Relaxed structures from a DFT study of the aqueous cleavage of the Si-N bond of Si(OH)3-NHSiH3 (a cluster model of silicon nitride) by HF; 6 further explicit waters

They can include metastable forms and fragments. Learned potentials proposed many of the starting structures.

The reactants' complex (1 F, 20 H, 1 N, 9 O and 2 Si atoms, singlet), relaxed in B3LYP-D4 in a continuum of water:
33
pbc="F F F"
O -0.736 -0.639 -2.016
Si -1.272 0.578 -1.052
O -0.062 1.68 -0.861
O -1.767 0.002 0.4
N -2.632 1.353 -1.731
Si -4.314 1.05 -1.45
F 3.109 -0.589 -0.179
O 2.531 0.316 1.987
O 1.19 -2.187 -0.865
O 1.237 -1.518 3.269
O -0.461 -2.231 1.277
O 2.338 1.248 -1.888
O 0.85 2.24 1.627
H -0.008 -1.215 -1.672
H 0.819 1.511 -1.307
H -1.336 -0.815 0.755
H -2.43 2.118 -2.377
H -4.561 -0.41 -1.34
H -4.822 1.683 -0.203
H -5.086 1.601 -2.592
H 2.788 -0.085 1.038
H 2.027 -0.399 2.514
H 1.886 1.096 1.843
H 1.98 -1.629 -0.618
H 1.536 -2.975 -1.31
H 0.733 -1.147 4.011
H 0.558 -1.828 2.616
H -0.99 -3.04 1.348
H 0.149 -2.367 0.505
H 2.316 0.845 -2.769
H 2.688 0.539 -1.285
H 0.47 2.1 0.721
H 1.27 3.114 1.601

The products' complex (1 F, 20 H, 1 N, 9 O and 2 Si atoms, singlet), relaxed in B3LYP-D4 in a continuum of water:
33
pbc="F F F"
O -3.031 -0.14 0.556
Si -1.785 0.586 1.277
O -0.609 -0.411 1.812
O -1.196 1.762 0.321
N -2.525 -1.273 -1.845
Si -2.299 -2.998 -1.657
F -2.38 1.226 2.631
O 0.941 -1.43 -0.094
O 3.183 -0.129 0.657
O 0.195 0.524 -1.935
O 2.478 1.865 -1.176
O 1.686 0.869 2.816
O 1.091 2.901 0.997
H 0.45 -0.266 -1.406
H 0.851 0.371 2.672
H -0.344 2.228 0.591
H -3.283 -1.006 -2.477
H -1.331 -3.213 -0.557
H -3.616 -3.576 -1.301
H -1.789 -3.677 -2.877
H -1.688 -0.75 -2.127
H 1.028 -2.387 -0.214
H 1.839 -1.083 0.163
H 2.799 0.229 1.487
H -0.058 -0.879 1.12
H -0.374 1.031 -1.323
H 1.705 1.428 -1.614
H 3.083 0.6 0.005
H 2.975 2.316 -1.874
H 1.391 2.312 1.724
H 1.835 0.879 3.774
H 1.66 2.655 0.231
H -2.883 -0.565 -0.356

The reactants' complex (1 F, 20 H, 1 N, 9 O and 2 Si atoms, singlet), relaxed in B3LYP-D4 in a continuum of water:
33
pbc="F F F"
O -1.879 -0.558 1.639
Si -1.112 0.022 0.343
O -0.788 1.599 0.395
O 0.121 -0.9 -0.181
N -2.303 -0.185 -1.015
Si -2.635 -1.878 -1.649
F 1.655 0.523 3.163
O -0.724 -0.036 3.927
O -1.143 1.204 -3.11
O 3.225 0.867 -0.508
O 1.557 2.298 1.246
O 1.313 0.085 -2.491
O 2.266 -1.092 1.297
H -1.49 -0.359 2.551
H 0.13 1.917 0.698
H 0.935 -1.049 0.398
H -1.944 0.388 -1.837
H -1.483 -2.215 -2.503
H -2.757 -2.761 -0.476
H -3.893 -1.774 -2.412
H -3.194 0.262 -0.753
H -1.089 0.751 4.358
H 0.218 0.21 3.667
H -0.225 0.843 -3.046
H -1.465 0.935 -3.983
H 3.067 0.095 0.077
H 2.663 0.682 -1.29
H 2.184 1.918 0.587
H 1.627 1.683 2.028
H 0.904 -0.414 -1.747
H 1.64 -0.59 -3.105
H 2.554 -1.955 1.628
H 2.064 -0.517 2.102

An intermediate (1 F, 20 H, 1 N, 9 O and 2 Si atoms, singlet), relaxed in B3LYP-D4 in a continuum of water:
33
pbc="F F F"
O -1.11 0.934 -0.351
Si -1.452 -0.677 -0.12
O -0.25 -1.684 0.438
O -2.86 -1.327 -0.739
N -0.718 -0.992 -1.953
Si -1.706 -0.433 -3.354
F -2.129 -0.434 1.423
O 2.706 0.895 0.269
O 2.32 -1.744 -0.472
O 0.42 -1.436 3.063
O 1.028 1.994 -1.652
O 1.344 1.104 2.57
O -0.874 2.542 1.818
H 1.169 -2.008 3.288
H -0.097 -1.669 1.417
H -3.598 -1.353 -0.113
H 0.221 -0.579 -1.986
H -2.603 -1.54 -3.735
H -2.454 0.777 -2.968
H -0.771 -0.124 -4.46
H -0.557 -2.003 -2.035
H 1.883 1.044 1.729
H 2.172 1.357 -0.42
H 2.803 -2.41 0.039
H 2.652 -0.058 0.017
H 0.807 -0.531 2.966
H 0.203 1.666 -1.217
H 1.385 -1.799 -0.152
H 0.94 2.959 -1.675
H -0.084 2.07 2.182
H 1.931 1.505 3.229
H -1.559 2.447 2.497
H -1.161 1.507 0.457
